{"compound": "post-perovskite MgGeO3", "space_group": "Cmcm", "system": "Sr substituting for Mg, 1 in 6", "method": "HSE06", "substitutional energy [eV]": 0.87}
{"compound": "PtS", "space_group": "P42/mmc", "system": "Mo substituting for Pt, 1 in 16", "method": "PBEsol", "substitutional energy [eV]": 2.17}
{"compound": "tetragonal RuSn₂", "space_group": "I4/mcm", "system": "As_Sn defect, sublattice concentration 1/16", "method": "optB88-vdW", "remark": "doubtful: it includes the strain energy of another functional's geometry", "substitutional energy [eV]": -0.12}
{"compound": "alpha-silver gallate", "space_group": "R3̄m", "system": "Al_Ag defect, sublattice concentration 1/7", "method": "PBEsol", "substitutional energy [eV]": -1.14}
{"compound": "cubic ZrNi₄In", "space_group": "F4̄3m", "system": "Pd_Ni defect, sublattice concentration 1/16", "method": "vdW-DF-C09", "remark": "doubtful: it includes the strain energy of another functional's geometry", "substitutional energy [eV]": -0.05}
{"compound": "cubic yttrium hexaboride", "space_group": "Pm3̄m", "system": "K_Y defect, sublattice concentration 1/4", "method": "PBEsol", "remark": "doubtful", "substitutional energy [eV]": 1.34}
{"compound": "WPt6Ag", "space_group": "P4/mmm", "system": "Li substituting for Ag, 1 in 4", "method": "r2SCAN+SOC", "substitutional energy [eV]": -1.52}
{"compound": "CuZrP2", "space_group": "P4/nmm", "system": "Au substituting for Cu, 1 in 8", "method": "PBEsol", "substitutional energy [eV]": 0.94}
{"compound": "orthorhombic SrLa₃Ti₄O₁₂", "space_group": "Pmm2", "system": "Cl_O defect (site 2 of 6), sublattice concentration 1/24", "method": "HSE06", "substitutional energy [eV]": 5.40}
{"compound": "orthorhombic Ba₂Bi₂O₇", "space_group": "Imma", "system": "Rb_Ba defect (site 2 of 2), sublattice concentration 1/8", "method": "optB88-vdW", "remark": "doubtful: it includes the strain energy of another functional's geometry", "substitutional energy [eV]": 4.76}
{"compound": "orthorhombic LuB₂C", "space_group": "Pbam", "system": "S_C defect, sublattice concentration 1/8", "method": "MS1", "remark": "doubtful: it includes the strain energy of another functional's geometry", "substitutional energy [eV]": 1.90}
{"compound": "YB2C", "space_group": "Pbam", "system": "P substituting for B (next to 1 B and 2 C), 1 in 16", "method": "PET-OMAD-S (machine-learned potential)", "substitutional energy [eV]": 1.14}
{"compound": "orthorhombic Ba₂AgIn₇", "space_group": "C222", "system": "Zn_In defect (site 1 of 5), sublattice concentration 1/21", "method": "PBEsol", "substitutional energy [eV]": 0.19}
{"compound": "monoclinic InGa₅PAs₅", "space_group": "P2", "system": "Cd_Ga defect (site 2 of 3), sublattice concentration 1/10", "method": "HSE06", "remark": "doubtful: it includes the strain energy of another functional's geometry", "substitutional energy [eV]": 1.43}
{"compound": "D019 WIr₃", "space_group": "P6₃/mmc", "system": "Ni_Ir defect, sublattice concentration 1/18", "method": "PBEsol", "substitutional energy [eV]": 0.50}
{"compound": "rhombohedral Sr₃Pd₇In₂", "space_group": "R3̄m", "system": "Ba_Sr defect (20-fold site), sublattice concentration 1/12", "method": "HSE06", "substitutional energy [eV]": 0.16}
{"compound": "Cu3VS2Te2", "space_group": "Cmm2", "system": "Zn substituting for Cu (site 2 of 2), 1 in 12", "method": "r2SCAN", "substitutional energy [eV]": 0.05}
{"compound": "orthorhombic BaIrIn₄", "space_group": "Pmma", "system": "Ge_In defect (next to 2 Ir), sublattice concentration 1/16", "method": "HSE06", "substitutional energy [eV]": -0.07}
{"compound": "trigonal ordered W₀.₅Mo₀.₅Al₅", "space_group": "P312", "system": "Sn_Al defect (site 1 of 5), sublattice concentration 1/30", "method": "r2SCAN", "substitutional energy [eV]": 1.54}
{"compound": "SrNiSi3", "space_group": "I4mm", "system": "Ge substituting for Si (5-fold site), 1 in 27", "method": "OFR2", "remark": "doubtful: it includes the strain energy of another functional's geometry", "substitutional energy [eV]": -0.01}
{"compound": "rhombohedral CdAl₄As₄Se", "space_group": "R3m", "system": "S_As defect (site 1 of 4), sublattice concentration 1/16", "method": "LDA", "remark": "doubtful: it includes the strain energy of another functional's geometry", "substitutional energy [eV]": 0.01}
{"compound": "TiTa3Mo4", "space_group": "P4/mmm", "system": "Nb substituting for Ta (site 2 of 3), 1 in 12", "method": "PBEsol", "substitutional energy [eV]": 0.10}
{"compound": "trigonal TiMo₂Se₆", "space_group": "P3m1", "system": "Sb_Se defect (site 6 of 6), sublattice concentration 1/24", "method": "r2SCAN+rVV10", "substitutional energy [eV]": 2.01}
{"compound": "hexagonal rubidium cobalt trichloride", "space_group": "P6₃/mmc", "system": "Bi_Co defect, sublattice concentration 1/6", "method": "HSE06", "remark": "doubtful: it includes the strain energy of another functional's geometry", "substitutional energy [eV]": 2.26}